DFT results

Within HSE06 hybrid DFT, the Ba3Te4O11 (001) surface in No. 2 (O (out of BaO3) termination above Te, BaO2 (out of BaO3) and O, from the bulk band edges) is found to have an electron affinity of 1.27 eV. Within HSE06 hybrid DFT, the C_{O}-Si_{Ga} complex in beta-gallium(III) oxide in No. 12 is found to have a M_tot (q = +1) of 0 Bohr magnetons, a M_tot (q = 0) of 1 Bohr magnetons and a M_tot (q = -1) of 0 Bohr magnetons. F on O's site in Rb2SbB3O8 in P21/c (site 4e at 0.05 0.65 0.71) was studied in r2SCAN with HSE06 band edges, where its (-/+) level relative to the valence band maximum equals 3.64 eV and its (-/+) level's depth below the conduction band minimum equals 2.03 eV. V_{Cu} in MgCu2O4 in No. 88 was studied in HSE06 hybrid DFT, where its (+/2+) level relative to the valence band maximum equals 1.07 eV, its (+/2+) level's depth below the conduction band minimum equals 1.05 eV, its (0/+) level relative to the valence band maximum equals 1.32 eV and its (0/+) level's depth below the conduction band minimum equals 0.80 eV. Within r2SCAN with HSE06 band edges, Li_{Mg} in MoMg3N4 in No. 31 (2a site at x = 0, y = 0.16, z = 0, in equilibrium with the competing phases the host would decompose into) (remark: further charges may be stable) is found to have a ΔH_f (E_F = E_VBM + E_g/2) of 1.32 eV. Within PBE0, the In_{Zn}-V_{Zn} complex in B4 zinc(II) oxide is found to have a (0/+) level relative to the valence band maximum of 0.79 eV and a (-/0) level relative to the valence band maximum of 1.17 eV. Within r2SCAN+rVV10, the (100) surface of BaSrZnAs2 in Cmc21 (ending in BaSrZnAs2 over BaSrZnAs2, from the bulk band edges) is found to have an electron affinity of 2.75 eV. The Sc_{Hf}-Ta_{Hf} complex in hafnia in No. 29 was studied in r2SCAN meta-GGA (remark: some electrons of Sc_Hf–Ta_Hf(-6) may be the host's own; Sc_Hf–Ta_Hf(-6) may not be converged), where its metastable (7-/6-) level relative to the valence band maximum equals 5.21 eV.